First-principles data

bare monoclinic HfO2(-111), ordered monolayer of the phosphonic acid C7H9O3P (R-PO(OH)2 → RPO3H* + H*, R = benzyl, H* on a surface anion), 2.29 molecules per nm², 1 per cell / rev-vdW-DF2 (remark: not checked against measurements; protons moved, so the layer isn't quite the equation's product) / ΔE_rxn per molecule (vs uncoated surface + gas, negative if favourable): -4.04 eV / area-normalized reaction energy with respect to the uncoated substrate and the vapor (negative values favorable): -9.3 eV/nm²
bare Ta(110), ordered monolayer of C6H6O (R-OH → RO* + ½ H2, R = phenyl), 4.35 molecules per nm², 2 per cell / r2SCAN+rVV10 on rev-vdW-DF2 geometries (remark: not checked against measurements; a ring has leant over, and binds through its carbons) / ΔE_rxn per molecule (vs uncoated surface + gas, negative if favourable): -3.09 eV
pristine TiN(100), ordered monolayer of the alcohol C4H10O (R-OH → RO* + ½ H2, R = butyl), coverage 3.2 molecules nm⁻², 2 per surface cell / optB88-vdW on rev-vdW-DF2 geometries (remark: not checked against measurements) / ΔE_rxn per molecule (vs uncoated surface + gas, negative if favourable): -1.88 eV
bare Cu(110) surface, ordered monolayer of the amine C4H11N (R-NH2 → RNH2*, R = butyl), coverage 3.72 molecules nm⁻², 1 per surface cell / rev-vdW-DF2 (remark: not checked against measurements; a thicker slab binds a little more weakly) / ΔE_rxn per molecule (vs uncoated surface + gas, negative if favourable): -1.13 eV / area-normalized reaction energy with respect to the uncoated substrate and the vapor (negative values favorable): -4.2 eV/nm²
bare rutile TiO2(110), ordered monolayer of the sulfonic acid C10H5F17O3S (R-SO3H → RSO3* + H*, R = 1H,1H,2H,2H-perfluorodecyl, H* on a surface anion), 2.61 molecules per nm², 1 per cell / r2SCAN+rVV10 on rev-vdW-DF2 geometries (remark: not checked against measurements; sensitive to the slab's thickness) / ΔE_rxn per molecule (vs uncoated surface + gas, negative if favourable): -3.27 eV
4H-SiC(0001) with one OH on every top-layer Si atom, ordered monolayer of the silanetriol C6H7F9O3Si (O-H* + R-Si(OH)3 → O-Si(OH)2R* + H2O, R = 1H,1H,2H,2H-perfluorohexyl), coverage 2.44 molecules nm⁻², 1 per surface cell / r2SCAN+rVV10 on rev-vdW-DF2 geometries (remark: not checked against measurements; on the hexagonally stacked one of this polytype's two terraces; the silanes aren't cross-linked) / ΔE_rxn per molecule (vs uncoated surface + gas, negative if favourable): -1.11 eV
bare tetragonal SrTiO3(001), TiO2-ended, ordered monolayer of the alcohol C4H10O (R-OH → RO* + H*, R = butyl, H* on a surface anion), coverage 4.95 molecules nm⁻², 3 per surface cell / rev-vdW-DF2 (remark: not checked against measurements; protons moved, so the layer isn't quite the equation's product) / ΔE_rxn per molecule (vs uncoated surface + gas, negative if favourable): -1.59 eV / area-normalized reaction energy with respect to the uncoated substrate and the vapor (negative values favorable): -7.9 eV/nm²
bare Pd(111), ordered monolayer of the phosphonic acid C8H19O3P (R-PO(OH)2 → RPO3H* + ½ H2, R = octyl), 4.36 molecules per nm², 2 per cell / rev-vdW-DF2 (remark: not checked against measurements; r2SCAN+rVV10's magnetism here may be an artefact) / ΔE_rxn per molecule (vs uncoated surface + gas, negative if favourable): -1.55 eV / area-normalized reaction energy with respect to the uncoated substrate and the vapor (negative values favorable): -6.7 eV/nm² / work function of the bare surface: 5.56 eV
bare GeO2(110) in the rutile structure, ordered monolayer of the alcohol C12H26O (R-OH → RO* + H*, R = dodecyl, H* on a surface anion), coverage 3.74 molecules nm⁻², 2 per surface cell / optB88-vdW on rev-vdW-DF2 geometries (remark: not checked against measurements; sensitive to the slab's thickness; protons moved, so the layer isn't quite the equation's product) / ΔE_rxn per molecule (vs uncoated surface + gas, negative if favourable): -2.84 eV
bare Pt(111) surface, ordered monolayer of the phosphonic acid C4H11O3P (R-PO(OH)2 → RPO3* + H2, R = butyl), coverage 4.28 molecules nm⁻², 2 per surface cell / rev-vdW-DF2 (remark: not checked against measurements) / ΔE_rxn per molecule (vs uncoated surface + gas, negative if favourable): -0.12 eV / area-normalized reaction energy with respect to the uncoated substrate and the vapor (negative values favorable): -0.5 eV/nm² / work function of the bare surface: 5.99 eV
pristine MgO(100), ordered monolayer of the amine C18H39N (R-NH2 → RNH2*, R = octadecyl), coverage 4.55 molecules nm⁻², 2 per surface cell / optB88-vdW on rev-vdW-DF2 geometries (remark: not checked against measurements) / ΔE_rxn per molecule (vs uncoated surface + gas, negative if favourable): -2.81 eV
bare AlN(10-10), ordered monolayer of the alcohol C4H10O (R-OH → RO* + H*, R = butyl, H* on a surface anion), 3.24 molecules per nm², 1 per cell / optB88-vdW on rev-vdW-DF2 geometries (remark: not checked against measurements) / ΔE_rxn per molecule (vs uncoated surface + gas, negative if favourable): -3.81 eV